Calculated properties

At the PBEsol level, monoclinic Pd₃Pb₄ intermetallic (space group No. 12) (same cell size and shape as Pd₃Sn₄) shows a theoretical bandgap energy of 0.0 eV.